Simulation summary

## monoclinic InRuTh (C2/m)
DFT-r2SCAN results
σ$_{abs}$/V for a small spherical nanoparticle in water at λ = 400–700 nm: 13 μm²/μm³
σ$_{abs}$/V for a small spherical nanoparticle in water at λ = 700–1350 nm: 5.5 μm²/μm³

## rhombohedral ZnPt$_{4}$SrSb (R$\bar{3}$)
DFT-r2SCAN results
σ$_{abs}$/V for a small spherical nanoparticle in water at λ = 400–700 nm: 15 μm²/μm³
σ$_{abs}$/V for a small spherical nanoparticle in water at λ = 700–1350 nm: 3.8 μm²/μm³

## orthorhombic Rh$_{3}$BaSi$_{2}$ (Imma)
DFT-r2SCAN results
σ$_{abs}$/V for a small spherical nanoparticle in water at λ = 400–700 nm: 18 μm²/μm³
σ$_{abs}$/V for a small spherical nanoparticle in water at λ = 700–1350 nm: 6.2 μm²/μm³

## tetragonal Al$_{4}$YLa$_{3}$ (P4/mmm)
DFT-r2SCAN results
σ$_{abs}$/V for a small spherical nanoparticle in water at λ = 400–700 nm: 13 μm²/μm³
σ$_{abs}$/V for a small spherical nanoparticle in water at λ = 700–1350 nm: 3.1 μm²/μm³

## monoclinic La$_{6}$As$_{5}$S (C2/m)
r2SCAN+rVV10 results
σ$_{abs}$/V for a small spherical nanoparticle in water at λ = 400–700 nm: 9.9 μm²/μm³
σ$_{abs}$/V for a small spherical nanoparticle in water at λ = 700–1350 nm: 2.5 μm²/μm³

## Pt5As (C2/m)
DFT-r2SCAN results
σ$_{abs}$/V for a small spherical nanoparticle in water at λ = 400–700 nm: 14 μm²/μm³
σ$_{abs}$/V for a small spherical nanoparticle in water at λ = 700–1350 nm: 3.7 μm²/μm³

## BaPdZnGa2 (I-4m2)
DFT-r2SCAN results
σ$_{abs}$/V for a small spherical nanoparticle in water at λ = 400–700 nm: 24 μm²/μm³
σ$_{abs}$/V for a small spherical nanoparticle in water at λ = 700–1350 nm: 5.3 μm²/μm³

## rhombohedral Sn$_{2}$Au$_{2}$Pd$_{3}$ (R$\bar{3}$m)
DFT-r2SCAN results
σ$_{abs}$/V for a small spherical nanoparticle in water at λ = 400–700 nm: 23 μm²/μm³
σ$_{abs}$/V for a small spherical nanoparticle in water at λ = 700–1350 nm: 5.7 μm²/μm³

## tetragonal Al$_{2}$Pd$_{4}$TiSc (P4/mmm)
DFT-r2SCAN results
σ$_{abs}$/V for a small spherical nanoparticle in water at λ = 400–700 nm: 20 μm²/μm³
σ$_{abs}$/V for a small spherical nanoparticle in water at λ = 700–1350 nm: 6.9 μm²/μm³

## Ba2MgAg6Ga (R-3m)
DFT-r2SCAN results
σ$_{abs}$/V for a small spherical nanoparticle in water at λ = 400–700 nm: 35 μm²/μm³
σ$_{abs}$/V for a small spherical nanoparticle in water at λ = 700–1350 nm: 5.0 μm²/μm³

## trigonal Cu$_{2}$YLiAs$_{2}$ (P$\bar{3}$m1)
DFT-r2SCAN results
σ$_{abs}$/V for a small spherical nanoparticle in water at λ = 400–700 nm: 12 μm²/μm³
σ$_{abs}$/V for a small spherical nanoparticle in water at λ = 700–1350 nm: 3.4 μm²/μm³

## monoclinic SnGa$_{3}$Rh$_{2}$Ca$_{2}$ (Cm)
DFT-r2SCAN results
σ$_{abs}$/V for a small spherical nanoparticle in water at λ = 400–700 nm: 24 μm²/μm³
σ$_{abs}$/V for a small spherical nanoparticle in water at λ = 700–1350 nm: 5.6 μm²/μm³

## tetragonal InAgHfMg (P4mm)
DFT-r2SCAN results
σ$_{abs}$/V for a small spherical nanoparticle in water at λ = 400–700 nm: 12 μm²/μm³
σ$_{abs}$/V for a small spherical nanoparticle in water at λ = 700–1350 nm: 4.9 μm²/μm³

## hexagonal Hf$_{3}$Y (P6$_{3}$/mmc)
DFT-r2SCAN results
σ$_{abs}$/V for a small spherical nanoparticle in water at λ = 400–700 nm: 13 μm²/μm³
σ$_{abs}$/V for a small spherical nanoparticle in water at λ = 700–1350 nm: 5.1 μm²/μm³

## trigonal Bi$_{2}$RhMg (P$\bar{3}$m1)
DFT-r2SCAN results
σ$_{abs}$/V for a small spherical nanoparticle in water at λ = 400–700 nm: 18 μm²/μm³
σ$_{abs}$/V for a small spherical nanoparticle in water at λ = 700–1350 nm: 3.8 μm²/μm³

## orthorhombic CdPtCa (Pnma)
DFT-r2SCAN results
σ$_{abs}$/V for a small spherical nanoparticle in water at λ = 400–700 nm: 22 μm²/μm³
σ$_{abs}$/V for a small spherical nanoparticle in water at λ = 700–1350 nm: 6.6 μm²/μm³